Computed values

Mn3S8Tl3V (space group R-3m) by r²SCAN -> net moment 0.9 μB per atom
AsBaCr2O10 (space group P-1) by r²SCAN -> net moment 0.0 μB per atom
Ba2CuZnO4 (space group P4/mmm) by r²SCAN+U -> net moment 0.0 μB per atom
FeCoB2 (space group P21/m) by r²SCAN -> net moment 0.0 μB per atom
PtSn2Ti8 (space group C2/m) by r²SCAN -> net moment 0.0 μB per atom
CoMg6O8 (space group Fm-3m) by r²SCAN+U -> net moment 0.0 μB per atom
Mo4Cr5 (space group I4/mmm) by r²SCAN -> net moment 0.0 μB per atom
B4O12PuSc3 (space group C2) by r²SCAN -> net moment 0.2 μB per atom